Relaxed structures from a DFT study of these cases:
- (1,3-cyclohexadiene)(p-cymene)ruthenium adsorbed on amorphous MoO3 with 4.1 OH per nm² (a model of molybdenum's native oxide)
- the reaction O-H* + Ru(cymene)(chd) → O-Ru(cymene)(chd·H)* (Ru(cymene)(chd) = (1,3-cyclohexadiene)(p-cymene)ruthenium) on amorphous MoO3 with 4.1 OH per nm² (a model of molybdenum's native oxide)
- the reaction Ru(cymene)(chd) → Ru(cymene)* + chd (Ru(cymene)(chd) = (1,3-cyclohexadiene)(p-cymene)ruthenium) on amorphous MoO3 with 4.1 OH per nm² (a model of molybdenum's native oxide)
- the reaction O-H* + Ru(cymene)(chd) → O-Ru(chd)(cymene·H)* (Ru(cymene)(chd) = (1,3-cyclohexadiene)(p-cymene)ruthenium) on amorphous MoO3 with 4.1 OH per nm² (a model of molybdenum's native oxide)
- the reaction Ru(cymene)(chd) → C16H21Ru* + H* (by C-H scission; Ru(cymene)(chd) = (1,3-cyclohexadiene)(p-cymene)ruthenium) on amorphous MoO3 with 4.1 OH per nm² (a model of molybdenum's native oxide)

They can include metastable forms and reference structures, such as a clean host or a free molecule. Learned potentials proposed many of the starting structures, and made any amorphous part.

A slab (C16H28Mo24O75Ru), relaxed in r2SCAN+rVV10 with the first 43 atoms held:
144
Lattice="13 0 0 -6.5 11.2583 0 0 0 35" pbc="T T F"
O -2.15 4.494 6
O -0.95 9.185 7.228
O 8.567 1.091 7.396
Mo -2.117 4.834 7.626
O -1.539 6.527 7.747
O 6.435 5.624 7.984
O 9.152 5.327 8.115
O -0.499 4.086 8.322
O 10.257 3.019 8.43
O 5.812 8.746 8.506
O 2.169 2.164 8.592
O 3.189 4.625 8.637
Mo -1.074 8.255 8.609
O 0.763 7.199 8.722
Mo 8.962 1.84 8.828
O 2.924 8.847 8.979
O 7.749 3.328 9.081
Mo 7.602 5.463 9.164
O -2.623 8.65 9.317
O 4.824 2.537 9.488
Mo 2.947 3.269 9.6
O 0.022 9.267 9.84
O 9.829 0.616 9.915
O -0.38 1.605 9.936
O 7.693 7.056 9.885
Mo 1.635 8.255 9.87
Mo -0.29 3.282 9.985
O -5.095 9.765 10.029
O 7.378 1.193 10.089
Mo 6.277 8.704 10.109
O -2.503 11.09 10.23
Mo 6.331 2.698 10.397
O 1.331 3.843 10.587
O 6.424 4.612 10.554
O -1.199 6.78 10.633
O 5.244 7.024 10.683
O 5.21 9.742 10.908
Mo -3.538 9.984 10.949
O 9.081 5.018 10.977
O -1.529 3.874 11.064
O 2.178 7.141 11.236
O 3.85 4.557 11.278
O 2.118 9.838 11.312
O 3.046 2.031 11.418
Mo 9.039 0.251 11.634
O 9.115 2.46 11.703
Mo 4.902 5.766 11.89
O -2.703 8.597 11.983
O 5.976 2.413 12.051
Mo 9.713 4.046 12.253
Mo -1.502 7.243 12.255
O 7.213 8.343 12.366
O -4.086 10.895 12.356
O 10.367 0.2 12.647
O 0.154 7.759 12.763
O 7.62 0.55 12.909
O 0.846 1.97 12.984
O -2.141 5.761 12.952
Mo 2.8 1.665 13.098
O 6.116 5.191 13.101
O 3.878 6.663 13.114
Mo 1.961 7.085 13.206
O 11.129 3.1 13.526
O 4.513 0.75 13.64
O 8.6 4.392 13.6
O 3.29 3.106 13.827
O 1.444 5.611 13.851
Mo 6.303 1.173 14.014
Mo 7.144 8.414 14.101
Mo -0.483 2.239 14.223
O -1.868 8.081 14.476
O 2.178 8.233 14.477
O 6.577 2.826 14.623
O 5.679 9.234 14.671
Mo 6.963 4.751 14.785
O 7.324 6.755 14.805
O -4.465 9.224 14.832
O 11.99 0.718 14.936
O 2.109 0.804 14.941
H 2.816 9.52 14.957
H -2.24 10.843 14.997
H 3.45 4.439 15.27
O 3.297 10.329 15.334
O 6.495 0.234 15.407
O 0.165 3.229 15.457
H -0.785 4.702 15.767
H 3.986 6.865 15.852
H 8.652 6.855 15.869
O -2.477 10.47 15.877
O 5.712 4.955 15.991
O -1.442 5.339 16.121
Mo -2.435 8.447 16.057
O 8.366 4.506 16.193
C 3.1 4.876 16.193
Mo 4.858 10.42 16.245
O -3.552 6.932 16.449
Mo -4.422 11.073 16.417
C 3.396 6.247 16.517
O -6.124 10.606 16.645
O 10.542 2.904 16.937
Mo 10.037 4.566 16.921
H 2.491 3.018 17.023
O -1.141 8.213 17.098
H 10.804 1.47 17.223
C 2.513 4.091 17.174
O 4.811 9.049 17.24
O 10.946 0.474 17.431
O -3.807 9.376 17.455
O 2.35 0.935 17.66
H 0.555 4.493 17.724
Ru 4.665 4.952 17.734
H -4.521 8.796 17.736
H 5.65 1.325 17.803
H 7.149 3.301 17.803
C 3.004 6.686 17.772
H 0.948 6.745 18.04
H 3.389 7.646 18.093
C 1.546 4.656 18.164
H 7.519 5.671 18.258
C 1.779 6.147 18.441
C 6.455 3.807 18.462
O 9.857 5.022 18.554
H 4.148 1.34 18.743
C 5.19 1.647 18.74
C 6.663 5.194 18.717
H 6.142 7.901 18.785
C 5.337 3.115 18.943
H 1.545 4.07 19.085
C 5.756 5.95 19.472
H 1.796 6.357 19.512
H 5.708 1.127 19.552
C 4.361 3.899 19.641
C 6.06 7.405 19.758
C 4.571 5.271 19.913
H 8.221 7.043 19.914
H 3.443 3.425 19.962
H 4.003 8.088 20.064
H 3.806 5.822 20.442
C 7.413 7.512 20.477
C 4.977 8.121 20.554
H 7.665 8.563 20.626
H 5.244 9.172 20.662
H 7.367 7.032 21.458
H 4.876 7.696 21.557

A slab (C16H28Mo24O75Ru), relaxed in r2SCAN+rVV10 with the first 43 atoms held:
144
Lattice="13 0 0 -6.5 11.2583 0 0 0 35" pbc="T T F"
O -2.15 4.494 6
O -0.95 9.185 7.228
O 8.567 1.091 7.396
Mo -2.117 4.834 7.626
O -1.539 6.527 7.747
O 6.435 5.624 7.984
O 9.152 5.327 8.115
O -0.499 4.086 8.322
O 10.257 3.019 8.43
O 5.812 8.746 8.506
O 2.169 2.164 8.592
O 3.189 4.625 8.637
Mo -1.074 8.255 8.609
O 0.763 7.199 8.722
Mo 8.962 1.84 8.828
O 2.924 8.847 8.979
O 7.749 3.328 9.081
Mo 7.602 5.463 9.164
O -2.623 8.65 9.317
O 4.824 2.537 9.488
Mo 2.947 3.269 9.6
O 0.022 9.267 9.84
O 9.829 0.616 9.915
O -0.38 1.605 9.936
O 7.693 7.056 9.885
Mo 1.635 8.255 9.87
Mo -0.29 3.282 9.985
O -5.095 9.765 10.029
O 7.378 1.193 10.089
Mo 6.277 8.704 10.109
O -2.503 11.09 10.23
Mo 6.331 2.698 10.397
O 1.331 3.843 10.587
O 6.424 4.612 10.554
O -1.199 6.78 10.633
O 5.244 7.024 10.683
O 5.21 9.742 10.908
Mo -3.538 9.984 10.949
O 9.081 5.018 10.977
O -1.529 3.874 11.064
O 2.178 7.141 11.236
O 3.85 4.557 11.278
O 2.118 9.838 11.312
O 3.04 2.029 11.415
Mo 9.044 0.249 11.633
O 9.12 2.458 11.694
Mo 4.902 5.765 11.892
O -2.709 8.592 11.982
O 5.974 2.415 12.051
Mo 9.712 4.042 12.252
Mo -1.504 7.241 12.255
O 7.195 8.352 12.388
O -4.085 10.892 12.358
O 10.364 0.195 12.654
O 0.151 7.764 12.76
O 7.621 0.555 12.893
O 0.841 1.958 12.991
O -2.14 5.756 12.951
Mo 2.795 1.665 13.096
O 6.108 5.187 13.11
O 3.873 6.661 13.114
Mo 1.958 7.087 13.205
O 11.118 3.085 13.525
O 4.512 0.75 13.631
O 8.594 4.384 13.594
O 3.287 3.105 13.824
O 1.433 5.613 13.845
Mo 6.302 1.17 14
Mo 7.143 8.413 14.123
Mo -0.496 2.224 14.225
O -1.871 8.079 14.472
O 2.177 8.232 14.478
O 6.574 2.815 14.631
O 5.687 9.227 14.728
Mo 6.965 4.747 14.794
O 7.328 6.749 14.813
O -4.461 9.224 14.846
O 11.979 0.708 14.95
O 2.124 0.814 14.946
H 2.835 9.492 15.008
H -2.233 10.845 14.986
H 3.471 4.524 15.19
O 6.505 0.206 15.373
O 3.311 10.283 15.425
O 0.143 3.22 15.458
H -0.802 4.697 15.788
H 4.074 6.907 15.868
H 8.652 6.856 15.887
O -2.464 10.475 15.869
O 5.721 4.938 16.007
C 3.105 4.944 16.114
Mo -2.432 8.451 16.054
O 8.375 4.505 16.187
O -1.439 5.342 16.163
Mo 4.887 10.419 16.304
Mo -4.392 11.096 16.43
C 3.432 6.295 16.49
O -3.546 6.938 16.457
O -6.098 10.651 16.67
H 2.43 3.076 16.866
O 10.535 2.918 16.986
Mo 10.026 4.58 16.954
C 2.474 4.143 17.055
O -1.133 8.221 17.089
H 10.811 1.487 17.255
O 4.889 9.07 17.332
H 6.088 1.495 17.401
O 10.968 0.492 17.462
O -3.791 9.393 17.458
H 0.511 4.509 17.638
O 2.415 0.967 17.661
Ru 4.612 4.912 17.71
C 2.991 6.718 17.732
H -4.513 8.822 17.737
H 7.261 3.614 17.845
H 0.921 6.775 17.83
C 1.508 4.694 18.053
H 3.39 7.655 18.102
H 4.516 1.162 18.154
C 5.498 1.601 18.311
C 1.717 6.191 18.314
C 6.451 3.927 18.493
O 9.816 5.04 18.581
C 5.401 3.024 18.74
H 7.292 5.902 18.686
H 1.54 4.118 18.98
C 6.454 5.27 18.953
H 6.006 1.029 19.094
C 4.263 3.561 19.41
H 1.641 6.422 19.378
H 5.592 7.846 19.357
H 3.389 2.932 19.539
C 5.366 5.777 19.686
C 4.25 4.896 19.885
C 5.428 7.19 20.22
H 3.278 7.598 20.315
H 3.363 5.267 20.38
H 7.574 7.05 20.66
C 4.167 7.647 20.942
C 6.64 7.314 21.156
H 4.286 8.684 21.254
H 6.723 8.342 21.511
H 3.988 7.05 21.841
H 6.523 6.663 22.025

A slab (C16H28Mo24O75Ru, net moment 2 μB), relaxed in r2SCAN+rVV10 with the first 43 atoms held:
144
Lattice="13 0 0 -6.5 11.2583 0 0 0 35" pbc="T T F"
O -2.15 4.494 6
O -0.95 9.185 7.228
O 8.567 1.091 7.396
Mo -2.117 4.834 7.626
O -1.539 6.527 7.747
O 6.435 5.624 7.984
O 9.152 5.327 8.115
O -0.499 4.086 8.322
O 10.257 3.019 8.43
O 5.812 8.746 8.506
O 2.169 2.164 8.592
O 3.189 4.625 8.637
Mo -1.074 8.255 8.609
O 0.763 7.199 8.722
Mo 8.962 1.84 8.828
O 2.924 8.847 8.979
O 7.749 3.328 9.081
Mo 7.602 5.463 9.164
O -2.623 8.65 9.317
O 4.824 2.537 9.488
Mo 2.947 3.269 9.6
O 0.022 9.267 9.84
O 9.829 0.616 9.915
O -0.38 1.605 9.936
O 7.693 7.056 9.885
Mo 1.635 8.255 9.87
Mo -0.29 3.282 9.985
O -5.095 9.765 10.029
O 7.378 1.193 10.089
Mo 6.277 8.704 10.109
O -2.503 11.09 10.23
Mo 6.331 2.698 10.397
O 1.331 3.843 10.587
O 6.424 4.612 10.554
O -1.199 6.78 10.633
O 5.244 7.024 10.683
O 5.21 9.742 10.908
Mo -3.538 9.984 10.949
O 9.081 5.018 10.977
O -1.529 3.874 11.064
O 2.178 7.141 11.236
O 3.85 4.557 11.278
O 2.118 9.838 11.312
O 3.042 2.023 11.423
Mo 9.048 0.265 11.642
O 9.12 2.418 11.69
Mo 4.9 5.767 11.897
O -2.728 8.582 11.98
O 5.958 2.428 12.051
Mo 9.727 4.035 12.233
Mo -1.512 7.241 12.254
O 7.172 8.353 12.404
O -4.083 10.889 12.362
O 10.342 0.176 12.696
O 0.151 7.771 12.755
O 7.568 0.547 12.862
O 0.837 1.926 12.987
O -2.149 5.769 12.964
Mo 2.781 1.656 13.095
O 6.08 5.171 13.113
O 3.874 6.673 13.101
Mo 1.944 7.105 13.194
O 11.125 3.066 13.535
O 4.507 0.748 13.647
O 8.569 4.345 13.582
O 3.267 3.096 13.825
O 1.44 5.633 13.851
Mo 6.295 1.155 14.006
Mo 7.168 8.411 14.14
Mo -0.497 2.199 14.232
O -1.851 8.102 14.468
O 2.185 8.246 14.464
O 6.606 2.78 14.659
Mo 7.048 4.738 14.785
O 7.397 6.756 14.824
O -4.447 9.249 14.825
O 5.701 9.195 14.773
O 11.986 0.692 14.981
O 2.127 0.818 14.966
H 2.844 9.481 15.034
H -2.222 10.853 14.989
H 3.536 4.597 15.127
O 6.567 0.157 15.342
O 0.161 3.212 15.441
O 3.331 10.25 15.479
H -0.745 4.709 15.737
H 8.703 6.863 15.894
H 4.098 6.959 15.873
O -2.443 10.483 15.876
O 5.742 4.98 15.978
C 3.144 4.984 16.052
O -1.383 5.353 16.116
Mo -2.386 8.462 16.062
O 8.422 4.509 16.183
Mo 4.915 10.389 16.336
Mo -4.369 11.099 16.448
C 3.448 6.33 16.467
O -3.49 6.941 16.459
H 2.489 3.088 16.737
O -6.068 10.64 16.696
O 10.59 2.921 16.933
Mo 10.101 4.58 16.922
C 2.516 4.148 16.962
O -1.071 8.229 17.075
H 10.87 1.447 17.265
H 6.292 1.597 17.317
O 4.926 9.057 17.384
O 11.008 0.47 17.502
O -3.759 9.383 17.453
H 0.542 4.447 17.554
O 2.449 0.965 17.678
Ru 4.623 4.926 17.671
C 2.976 6.716 17.708
H -4.473 8.807 17.742
H 7.31 3.727 17.832
H 0.901 6.721 17.759
H 4.648 1.215 17.871
C 1.534 4.654 17.968
H 3.352 7.649 18.111
C 5.604 1.646 18.16
C 1.701 6.151 18.254
C 6.476 3.989 18.47
O 9.936 5.033 18.553
C 5.45 3.043 18.652
H 7.236 5.988 18.752
H 1.584 4.063 18.886
H 6.02 1.025 18.959
C 6.419 5.314 18.974
C 4.277 3.514 19.313
H 1.595 6.365 19.318
H 3.423 2.851 19.393
H 5.487 7.837 19.465
C 5.294 5.752 19.697
C 4.21 4.827 19.843
H 3.299 5.15 20.327
C 5.298 7.142 20.292
H 3.139 7.501 20.315
H 7.426 7.028 20.82
C 4 7.543 20.979
C 6.465 7.248 21.286
H 4.084 8.569 21.338
H 6.508 8.258 21.693
H 3.799 6.907 21.845
H 6.325 6.552 22.117

A slab (C10H20Mo24O75Ru, net moment 2 μB), relaxed in r2SCAN+rVV10 with the first 43 atoms held:
130
Lattice="13 0 0 -6.5 11.2583 0 0 0 35" pbc="T T F"
O -2.151 4.494 6
O -0.95 9.185 7.228
O 8.567 1.091 7.396
Mo -2.117 4.834 7.626
O -1.539 6.527 7.747
O 6.435 5.624 7.984
O 9.152 5.327 8.115
O -0.499 4.087 8.322
O 10.257 3.019 8.429
O 5.813 8.746 8.506
O 2.169 2.164 8.592
O 3.189 4.625 8.637
Mo -1.074 8.255 8.609
O 0.763 7.199 8.722
Mo 8.963 1.84 8.828
O 2.924 8.847 8.979
O 7.749 3.328 9.081
Mo 7.602 5.463 9.164
O -2.623 8.65 9.317
O 4.824 2.537 9.488
Mo 2.947 3.269 9.6
O 0.022 9.267 9.84
O 9.829 0.616 9.915
O -0.38 1.605 9.936
O 7.693 7.056 9.885
Mo 1.635 8.255 9.87
Mo -0.291 3.282 9.985
O -5.095 9.765 10.029
O 7.378 1.193 10.089
Mo 6.277 8.704 10.109
O -2.503 11.09 10.23
Mo 6.331 2.698 10.397
O 1.331 3.843 10.587
O 6.424 4.612 10.554
O -1.199 6.78 10.633
O 5.244 7.024 10.683
O 5.21 9.742 10.908
Mo -3.538 9.984 10.949
O 9.081 5.018 10.977
O -1.529 3.874 11.064
O 2.178 7.141 11.236
O 3.85 4.557 11.278
O 2.118 9.838 11.312
Mo 9 0.261 11.622
O 3.064 2.152 11.64
O 9.018 2.442 11.696
Mo 4.965 5.752 11.846
O 5.941 2.421 12.044
O -2.601 8.665 11.976
Mo 9.655 4.027 12.267
Mo -1.5 7.186 12.279
O 7.033 8.269 12.41
O -4.095 10.932 12.351
O 10.298 0.226 12.673
O 7.483 0.45 12.827
O 6.372 5.299 12.863
O -2.26 5.748 12.916
O 0.774 1.875 13.001
O 0.172 7.268 12.955
O 4.054 6.753 13.067
Mo 2.698 1.636 13.243
Mo 2.126 7.051 13.219
O 11.051 3.033 13.46
O 4.428 0.78 13.738
O 8.587 4.347 13.664
Mo 6.25 1.053 14.017
Mo 6.861 8.343 14.136
O 2.251 8.486 14.115
Mo -0.603 2.153 14.2
O 2.977 3.024 14.261
O 2.087 5.617 14.254
O -1.972 8.011 14.467
O 6.671 2.669 14.598
O 5.411 9.221 14.647
Mo 6.785 4.67 14.657
O -4.708 9.104 14.832
H 2.687 9.756 14.813
O 11.874 0.666 14.943
O 6.946 6.71 14.93
O 1.95 0.644 15.019
O 5.061 4.708 14.995
H -2.372 10.689 15.091
O 6.502 0.051 15.349
O 3.102 10.509 15.326
O -0.018 3.168 15.442
H -1.147 4.517 15.663
Ru 3.215 4.598 15.779
O -1.807 5.184 15.943
H 8.312 6.782 15.877
O -2.657 10.289 15.936
Mo -2.643 8.265 16.037
H 0.673 7.064 16.212
O 7.835 4.54 16.252
O -3.793 6.749 16.3
Mo 4.641 10.414 16.285
Mo -4.646 10.844 16.446
O 10.039 2.803 16.629
H 2.117 8.042 16.596
O 6.629 10.423 16.644
Mo 9.648 4.48 16.776
H 6.311 2.653 16.935
C 1.471 7.236 16.934
H 10.531 1.438 17.15
H 0.52 4.688 17.056
O -1.417 7.966 17.13
C 2.233 5.994 17.207
H 4.171 6.952 17.191
O 4.448 9.038 17.239
C 1.579 4.738 17.254
C 3.642 6.019 17.337
H 4.127 1.506 17.449
H 1.811 2.598 17.366
C 2.319 3.55 17.437
O -4.034 9.13 17.421
O 10.79 0.502 17.453
C 4.36 4.825 17.608
H 5.442 4.868 17.629
C 3.729 3.568 17.693
O 2.09 0.607 17.764
H -4.715 8.559 17.791
C 5.996 2.41 17.948
H 0.986 7.553 17.862
C 4.483 2.321 18.081
H 6.431 1.443 18.201
O 9.695 4.823 18.424
H 6.425 3.15 18.629
C 4.1 1.998 19.535
H 3.022 1.914 19.664
H 4.551 1.049 19.826
H 4.477 2.776 20.204

A slab (C10H20Mo24O75Ru, net moment 2 μB), relaxed in r2SCAN+rVV10 with the first 43 atoms held:
130
Lattice="13 0 0 -6.5 11.2583 0 0 0 35" pbc="T T F"
O -2.15 4.494 6
O -0.95 9.185 7.229
O 8.567 1.091 7.396
Mo -2.117 4.834 7.626
O -1.539 6.527 7.747
O 6.435 5.624 7.984
O 9.152 5.327 8.115
O -0.499 4.086 8.322
O 10.257 3.019 8.43
O 5.812 8.746 8.506
O 2.169 2.164 8.592
O 3.189 4.625 8.637
Mo -1.074 8.255 8.609
O 0.763 7.199 8.722
Mo 8.962 1.84 8.828
O 2.924 8.847 8.979
O 7.749 3.328 9.081
Mo 7.602 5.463 9.164
O -2.623 8.65 9.317
O 4.824 2.537 9.488
Mo 2.947 3.269 9.6
O 0.022 9.267 9.84
O 9.829 0.616 9.915
O -0.38 1.605 9.937
O 7.693 7.056 9.885
Mo 1.635 8.255 9.87
Mo -0.29 3.282 9.985
O -5.095 9.765 10.029
O 7.378 1.193 10.089
Mo 6.277 8.704 10.109
O -2.503 11.09 10.23
Mo 6.331 2.698 10.397
O 1.331 3.843 10.587
O 6.424 4.612 10.554
O -1.199 6.78 10.633
O 5.244 7.024 10.683
O 5.21 9.742 10.908
Mo -3.538 9.984 10.949
O 9.081 5.018 10.977
O -1.529 3.874 11.064
O 2.178 7.141 11.236
O 3.85 4.557 11.278
O 2.118 9.838 11.312
Mo 8.999 0.261 11.622
O 3.066 2.148 11.641
O 9.018 2.442 11.696
Mo 4.965 5.752 11.846
O 5.941 2.421 12.044
O -2.601 8.664 11.976
Mo 9.655 4.027 12.267
Mo -1.5 7.185 12.278
O 7.033 8.269 12.41
O -4.096 10.932 12.351
O 10.297 0.226 12.673
O 7.482 0.449 12.827
O 6.371 5.299 12.863
O -2.261 5.749 12.916
O 0.774 1.876 13
O 0.172 7.267 12.955
O 4.054 6.752 13.067
Mo 2.697 1.635 13.245
Mo 2.125 7.051 13.218
O 11.05 3.033 13.46
O 4.428 0.78 13.736
O 8.586 4.347 13.663
Mo 6.25 1.052 14.018
Mo 6.861 8.342 14.135
O 2.251 8.487 14.113
Mo -0.603 2.153 14.2
O 2.977 3.021 14.264
O 2.088 5.617 14.254
O -1.971 8.009 14.468
O 6.672 2.668 14.598
O 5.412 9.221 14.646
Mo 6.786 4.67 14.657
O -4.708 9.103 14.832
H 2.688 9.755 14.813
O 11.873 0.665 14.942
O 6.945 6.71 14.93
O 1.948 0.644 15.02
O 5.061 4.706 14.995
H -2.374 10.689 15.09
O 6.5 0.049 15.349
O 3.102 10.508 15.327
O -0.019 3.167 15.442
H -1.147 4.516 15.664
Ru 3.215 4.598 15.778
O -1.807 5.183 15.943
H 8.312 6.781 15.877
O -2.657 10.289 15.936
Mo -2.644 8.265 16.036
H 0.669 7.063 16.215
O 7.835 4.539 16.252
O -3.794 6.749 16.3
Mo 4.641 10.415 16.285
Mo -4.646 10.844 16.448
O 10.039 2.802 16.63
H 2.118 8.039 16.585
O 6.629 10.424 16.645
Mo 9.648 4.48 16.776
H 6.309 2.652 16.934
C 1.472 7.236 16.932
H 10.53 1.439 17.149
H 0.519 4.689 17.054
O -1.418 7.968 17.13
C 2.233 5.994 17.206
H 4.171 6.951 17.191
O 4.45 9.038 17.239
C 1.579 4.738 17.253
C 3.642 6.019 17.337
H 4.124 1.506 17.448
H 1.81 2.599 17.365
C 2.318 3.55 17.435
O -4.033 9.13 17.423
O 10.791 0.503 17.452
C 4.359 4.825 17.608
H 5.442 4.867 17.629
C 3.728 3.567 17.692
O 2.09 0.607 17.765
H -4.715 8.56 17.792
C 5.994 2.409 17.946
H 0.994 7.559 17.861
C 4.481 2.32 18.081
H 6.429 1.441 18.199
O 9.694 4.824 18.425
H 6.424 3.148 18.628
C 4.098 1.998 19.534
H 3.021 1.915 19.664
H 4.549 1.048 19.825
H 4.476 2.775 20.203

A slab (C16H28Mo24O75Ru), relaxed in r2SCAN+rVV10 with the first 43 atoms held:
144
Lattice="13 0 0 -6.5 11.2583 0 0 0 35" pbc="T T F"
O -2.151 4.494 6
O -0.95 9.185 7.228
O 8.567 1.091 7.396
Mo -2.117 4.834 7.626
O -1.539 6.527 7.747
O 6.435 5.624 7.984
O 9.152 5.327 8.115
O -0.499 4.087 8.322
O 10.257 3.019 8.429
O 5.813 8.746 8.506
O 2.169 2.164 8.592
O 3.189 4.625 8.637
Mo -1.074 8.255 8.609
O 0.763 7.199 8.722
Mo 8.963 1.84 8.828
O 2.924 8.847 8.979
O 7.749 3.328 9.081
Mo 7.602 5.463 9.164
O -2.623 8.65 9.317
O 4.824 2.537 9.488
Mo 2.947 3.269 9.6
O 0.022 9.267 9.84
O 9.829 0.616 9.915
O -0.38 1.605 9.936
O 7.693 7.056 9.885
Mo 1.635 8.255 9.87
Mo -0.291 3.282 9.985
O -5.095 9.765 10.029
O 7.378 1.193 10.089
Mo 6.277 8.704 10.109
O -2.503 11.09 10.23
Mo 6.331 2.698 10.397
O 1.331 3.843 10.587
O 6.424 4.612 10.554
O -1.199 6.78 10.633
O 5.244 7.024 10.683
O 5.21 9.742 10.908
Mo -3.538 9.984 10.949
O 9.081 5.018 10.977
O -1.529 3.874 11.064
O 2.178 7.141 11.236
O 3.85 4.557 11.278
O 2.118 9.838 11.312
O 3.042 2.054 11.439
Mo 9.035 0.247 11.624
O 9.094 2.448 11.697
Mo 4.907 5.761 11.887
O -2.707 8.59 11.977
O 5.977 2.441 12.057
Mo 9.676 4.04 12.276
Mo -1.507 7.229 12.258
O 7.149 8.294 12.345
O -4.085 10.912 12.343
O 10.332 0.183 12.668
O 7.556 0.522 12.85
O 0.157 7.732 12.769
O -2.134 5.739 12.943
Mo 2.779 1.716 13.128
O 0.888 2.118 13.058
O 6.113 5.121 13.096
O 3.912 6.665 13.079
Mo 1.954 7.053 13.218
O 11.088 3.071 13.533
O 4.574 0.72 13.59
O 8.601 4.381 13.606
O 1.473 5.567 13.846
O 3.4 3.098 13.856
Mo 6.292 1.172 13.976
Mo 7.085 8.393 14.081
Mo -0.52 2.253 14.264
O -1.881 8.011 14.43
O 2.193 8.173 14.487
O 6.561 2.838 14.642
O 5.656 9.232 14.624
O 12.014 0.673 14.831
O 7.202 6.716 14.823
O -4.496 9.165 14.77
O 2.192 0.789 14.89
Mo 6.753 4.761 14.899
H -2.211 10.734 14.915
H 2.885 9.55 15.069
O 6.572 0.223 15.339
O 3.25 10.379 15.468
O -0.047 3.167 15.631
O 5.354 4.949 15.782
H 8.517 6.853 15.787
O -2.432 10.382 15.804
Mo -2.479 8.374 16.003
H -0.962 4.482 16.09
O 8.025 4.598 16.241
O -1.623 5.178 16.338
O -3.65 6.87 16.323
Mo 4.894 10.459 16.317
Mo -4.338 11.088 16.403
O -6.054 10.707 16.626
H 6.729 2.058 17.135
Mo 9.748 4.732 17.096
O -1.225 8.054 17.056
H 8.256 0.099 17.16
O 4.929 9.059 17.267
O 11.023 0.488 17.432
O 9.966 3.032 17.369
O -3.81 9.336 17.383
O 2.528 0.933 17.613
H -4.541 8.811 17.725
H 1.068 9.335 17.66
C 7.351 1.884 18.004
C 8.164 0.696 18.059
H -0.547 2.906 18.303
H 6.002 4.172 18.262
H 0.06 0.499 18.674
O 9.595 5.374 18.654
C 1.115 9.106 18.724
H 1.27 8.03 18.816
Ru 10.148 1.558 18.939
H 3.176 9.619 18.916
C 7.428 2.769 19.032
C -0.846 2.373 19.2
C 6.605 4.003 19.154
H 0.143 9.347 19.161
C 8.522 0.104 19.302
H 7.234 4.879 19.331
C 2.24 9.867 19.43
C -0.26 1.035 19.561
H 5.929 3.92 20.011
H -2.017 3.984 19.997
C 8.388 2.417 20.07
H 4.867 10.618 20.081
C 11.496 0.433 20.211
H 0.6 1.104 20.243
C -1.67 2.969 20.163
C 8.635 1.041 20.368
H 8.57 3.147 20.851
H 2.491 8.333 20.916
C 2.351 9.414 20.882
H 8.906 0.729 21.363
H 1.436 9.648 21.433
H 3.192 9.872 21.404
C 11.449 0.935 21.638
C 11.346 2.476 21.591
H 10.453 2.823 22.116
H -0.807 2.947 22.106
H 10.627 0.51 22.216
H 12.367 0.623 22.152
